SrMgPd, thin (100)-oriented layer, about 8 Å thick by PBEsol => work function φ 3.66 eV